CIY (C2/m), 2D slab, layer count 1 | PBE+D3(BJ) | ⟨d<sub>NN</sub>⟩: 2.246 Å | thickness d from the bottommost to the topmost atom: 6.957 Å | lattice parameter a: 3.857 Å | lattice parameter b: 7.200 Å
ordered Ga<sub>0.5</sub>Al<sub>0.5</sub>P(11-20) slab (P3m1), thickness t = 7.6 Å | DFT (LDA) | ⟨d<sub>NN</sub>⟩: 2.303 Å | film thickness (nucleus to nucleus): 6.136 Å | minimum distance between any two atoms: 2.275 Å
fct FePt(110) slab, thickness t = 7.6 Å | DFT-PBEsol | ⟨d<sub>NN</sub>⟩: 2.615 Å | film thickness (nucleus to nucleus): 5.649 Å | minimum distance between any two atoms: 2.613 Å
Al3Ag (Pm-3m), (111) surface, 4.7 Å film | DFT-PBE | ⟨d<sub>NN</sub>⟩: 2.876 Å | film thickness (nucleus to nucleus): 2.469 Å | minimum distance between any two atoms: 2.873 Å
PbTi<sub>3</sub>(0001) slab (P6<sub>3</sub>/mmc), thickness t = 4.7 Å | DFT-PBEsol | ⟨d<sub>NN</sub>⟩: 2.740 Å | film thickness (nucleus to nucleus): 3.182 Å | minimum distance between any two atoms: 2.649 Å
AgAl(10-10) slab (P-3m1), thickness t = 7.7 Å | DFT-PBE | ⟨d<sub>NN</sub>⟩: 2.700 Å | film thickness (nucleus to nucleus): 6.207 Å | minimum distance between any two atoms: 2.688 Å
orthorhombic NiSiTi(100) slab, thickness t = 6.2 Å | DFT-PBE | ⟨d<sub>NN</sub>⟩: 2.358 Å | film thickness (nucleus to nucleus): 5.765 Å | minimum distance between any two atoms: 2.233 Å
ZrSiTe (P4/nmm), sheet, 1 layer | r2SCAN+D3(BJ) | ⟨d<sub>NN</sub>⟩: 2.777 Å | thickness d from the bottommost to the topmost atom: 7.073 Å | lattice parameter a: 3.654 Å